Computed values

| Formula | Space group | System | Functional | Distance between the slab's top and bottom atomic planes, not counting H [angstrom] | Smallest separation between two non-hydrogen atoms [angstrom] |
|---|---|---|---|---|---|
| (010)-oriented SnGe surface | P21/m, monoclinic | 8.8 Å thick hydrogen-passivated film | GGA-PBE | 6.746 | 2.478 |
| SiGe | R-3m | (10-10) surface, 4.6 Å film, hydrogen-capped | GGA-PBE | 3.468 | 2.356 |